Formula & Space group & Theory & Remark & Mixing energy relative to SnGe and SiGe in the Pmma structure [meV per atom] \\
\hline
ordered Sn0.25Si0.25Ge0.5 & Pmm2, No. 25 & rSCAN & doubtful: it includes the strain energy of another functional's geometry & 46.47 \\